DFT results

r2SCAN meta-GGA run on Cu (Fm-3m), Ti-B pair (Ti on Cu's site and interstitial B), 108-site supercell finished: Ti–B distance in the lowest-energy configuration found = 2.59 Å